Computed values

Compound	Space group	System	Functional	Remark	Result
zinc-blende GaAs	F-43m	vanadium (V, which isn't a vacancy) on Ga's site, in its lowest form at each charge	HSE06 hybrid DFT	a charge isn't stable at this strain	change in formation energy at a hydrostatic volume change of +1.5% (charge -1, Fermi level at the valence band top) -33 meV; change in formation energy at +2% biaxial strain in the (001) plane in the most favourable orientation (charge -1, Fermi level at the valence band top) -242 meV
the reaction Rh(hfac)(CO)2* → Rh(hfac)(CO)* + CO* on Rh(111) precovered with 4.5 C2H5 per nm²	-	1.57 nm² cell, hfac: hexafluoroacetylacetonate	harmonic transition-state theory on rev-vdW-DF2	this method missed its lab check on clean surfaces' barriers; may be too fast, as any rise to the separated fragments isn't counted	log10 of the forward rate constant in s⁻¹ (200 °C) 12.0; log10 of the forward rate constant in s⁻¹ (300 °C) 12.1; log10 of the forward rate constant in s⁻¹ (400 °C) 12.2; log10 of the reaction probability per collision from the gas (300 °C, if the layer doesn't block it) 0.0